Calculated properties

HSE06 run on K4UO5 (I4/m) finished: calculated band gap E_g = 4.25 eV
r2SCAN, averaged at 300 K, over all directions run on monoclinic Cd1 Cu2 S3 Se1 Si1 (Cm) finished: average hole effective mass = 1.10 mₑ
r2SCAN run on monoclinic Ba7 Ca1 O72 Te8 W16 (Cm) finished: net magnetization = 0.00 μB per atom
r2SCAN run on orthorhombic As2 Ba2 Zn1 (Ibam) finished: shear modulus of elasticity = 22 GPa, Young's modulus of elasticity = 55 GPa
r2SCAN run on orthorhombic Ba3 P4 (Fdd2) finished: hydrogenic donor ionization energy E_D = 48.5 meV, orbit radius of a donor electron in the hydrogenic model = 9.0 angstrom, static relative permittivity ε_r screening a point charge = 16.7
r2SCAN+D4 run on rhombohedral Bi1 Sb3 Te3 (R-3m) finished: net magnetization = 0.00 μB per atom
learned potential, on a structure that it relaxed and DFT didn't run on tetragonal Pt1 Ta1 (P4/mmm), (101)-oriented surface finished: oxygen adsorption energy predicted by a machine-learning interatomic potential on a structure optimised by the potential rather than by DFT = -1.88 eV
r2SCAN run on HgTeO3 (P-1), (10-1) surface finished: H2O adsorption energy (ΔE_ads) at a cationic metal or metalloid center = -0.48 eV, NH3 adsorption energy (ΔE_ads) at a cationic metal or metalloid center = -0.54 eV, cation-site adsorption energy of H2O relative to that of NH3 = 0.05 eV
the study of doping limits (r2SCAN+rVV10, against HSE06's band edges) run on monoclinic Cu1 Hg1 In1 Te3 (Cm) finished: n-type pinning energy below the CBM = 0.14 eV, p-type pinning energy relative to the VBM = -0.05 eV
a hydrogen-like model (on r2SCAN's band mass) run on cubic Pt3 Sb4 Zr3 (I-43d), Y replacing Zr (remark: a hydrogen-like estimate) finished: acceptor ionization energy ΔE_A from the valence band edge = 0.01 eV, ionization energy of the deepest defect level, measured from the nearer band edge = 0.01 eV
RPBE run on orthorhombic B4 Mo1 Nb2 Ti3 (Amm2) (remark: −2.01 eV and −2.18 eV on other faces) finished: adsorption energy of OH calculated with the RPBE functional = -2.478 eV
optB86b-vdW run on monoclinic Al16 As15 S48 Sb1 (Cm) finished: heat of formation = -0.63 eV atom⁻¹
r2SCAN+D4 run on monoclinic S2 Sb5 Se5 (C2/m) finished: heat of formation = -0.20 eV atom⁻¹
r2SCAN run on TiTe4 (P4/mcc), (210) surface finished: surface energy = 0.22 J m-2
r2SCAN run on trigonal Ba1 Cr1 O6 Re1 (P312), neutral O vacancy defect finished: change in net spin moment caused by a single vacancy = 0.00 μB
the study of a defect (r2SCAN+rVV10, against HSE06's band edges) run on monoclinic Cd1 Hg2 Te3 (Cc), interstitial Zn finished: E_form (mid-gap Fermi level, growth conditions favoring the defect) = 0.96 eV, interstitial E_f at E_F = E_g/2 (elemental chemical potential) = 0.21 eV